Compound; Symmetry; Method; Result
YCu2; Imma; DFT (r2SCAN); "unscreened intraband plasma energy 4.32 eV; minimum unscreened ħω_p over polarizations 3.78 eV; lowest bulk plasmon energy 12.81 eV; plasmonic figure of merit −ε′/ε″ at 633 nm 1.2; percentage of solar radiation absorbed by an opaque slab 32 %; visible transmittance T_vis at a film thickness of 10 nm 40 %"
orthorhombic Al1 Pt6 Sc5; Immm, orthorhombic; DFT (r2SCAN); "unscreened intraband plasma energy 5.54 eV; minimum unscreened ħω_p over polarizations 4.99 eV; lowest bulk plasmon energy 12.28 eV; plasmonic figure of merit −ε′/ε″ at 633 nm 1.1; percentage of solar radiation absorbed by an opaque slab 33 %; visible transmittance T_vis at a film thickness of 10 nm 56 %"
monoclinic Au2 La5 Pd5; C2/m, monoclinic; DFT (r2SCAN); "unscreened intraband plasma energy 2.79 eV; minimum unscreened ħω_p over polarizations 2.34 eV; lowest bulk plasmon energy 10.73 eV; plasmonic figure of merit −ε′/ε″ at 633 nm 0.04; percentage of solar radiation absorbed by an opaque slab 46 %; visible transmittance T_vis at a film thickness of 10 nm 35 %"
tetragonal Ir1 Si2 Y2; P4/mbm, tetragonal; DFT (r2SCAN); "unscreened intraband plasma energy 3.18 eV; minimum unscreened ħω_p over polarizations 3.13 eV; lowest bulk plasmon energy 17.11 eV; percentage of solar radiation absorbed by an opaque slab 55 %; visible transmittance T_vis at a film thickness of 10 nm 30 %; hyperbolic spectral bandwidth Δ(ħω) 0.00 eV"
tetragonal Sb2 Sc1 Zr3; I4mm, tetragonal; DFT (r2SCAN); "unscreened intraband plasma energy 3.50 eV; minimum unscreened ħω_p over polarizations 2.51 eV; lowest bulk plasmon energy 16.88 eV; plasmonic figure of merit −ε′/ε″ at 633 nm 0.14; percentage of solar radiation absorbed by an opaque slab 46 %; visible transmittance T_vis at a film thickness of 10 nm 33 %"
tetragonal Rh6 Sc1 W1; P4/mmm, tetragonal; DFT (r2SCAN); "unscreened intraband plasma energy 5.42 eV; minimum unscreened ħω_p over polarizations 5.19 eV; lowest bulk plasmon energy 9.81 eV; plasmonic figure of merit −ε′/ε″ at 633 nm 0.09; percentage of solar radiation absorbed by an opaque slab 34 %; visible transmittance T_vis at a film thickness of 10 nm 10 %"
cubic Ga1 Pt1 Ti6; Pm-3, cubic; DFT (r2SCAN); "unscreened intraband plasma energy 2.89 eV; lowest bulk plasmon energy 16.25 eV; plasmonic figure of merit −ε′/ε″ at 633 nm 0.74; percentage of solar radiation absorbed by an opaque slab 36 %; visible transmittance T_vis at a film thickness of 10 nm 26 %; mean imaginary dielectric constant ε₂ due to interband transitions at wavelengths of 800 to 2500 nm 52"
Zr3Co2PtAl3; P-62m; DFT (r2SCAN); "unscreened intraband plasma energy 2.70 eV; minimum unscreened ħω_p over polarizations 1.80 eV; lowest bulk plasmon energy 16.84 eV; percentage of solar radiation absorbed by an opaque slab 44 %; visible transmittance T_vis at a film thickness of 10 nm 15 %; hyperbolic spectral bandwidth Δ(ħω) 0.00 eV"
La2In8Ga; P4/mmm; DFT (r2SCAN); "unscreened intraband plasma energy 4.84 eV; minimum unscreened ħω_p over polarizations 4.59 eV; lowest bulk plasmon energy 11.71 eV; plasmonic figure of merit −ε′/ε″ at 633 nm 0.86; percentage of solar radiation absorbed by an opaque slab 26 %; visible transmittance T_vis at a film thickness of 10 nm 22 %"
Ca2AgSi; Fm-3m; DFT (r2SCAN); "unscreened intraband plasma energy 4.07 eV; lowest bulk plasmon energy 11.67 eV; interband absorption edge 0.44 eV; plasmonic figure of merit −ε′/ε″ at 633 nm 0.02; percentage of solar radiation absorbed by an opaque slab 48 %; visible transmittance T_vis at a film thickness of 10 nm 30 %"
YNi2Zn10; Fmmm; DFT (r2SCAN); "unscreened intraband plasma energy 4.54 eV; minimum unscreened ħω_p over polarizations 4.43 eV; lowest bulk plasmon energy 12.80 eV; plasmonic figure of merit −ε′/ε″ at 633 nm 0.33; percentage of solar radiation absorbed by an opaque slab 32 %; visible transmittance T_vis at a film thickness of 10 nm 22 %"
tetragonal B2 Fe1 Mn2; P4/mbm, tetragonal; DFT (r2SCAN); "unscreened intraband plasma energy 3.54 eV; minimum unscreened ħω_p over polarizations 3.45 eV; plasmonic figure of merit −ε′/ε″ at 633 nm 0.24; percentage of solar radiation absorbed by an opaque slab 38 %; visible transmittance T_vis at a film thickness of 10 nm 24 %; hyperbolic spectral bandwidth Δ(ħω) 0.00 eV"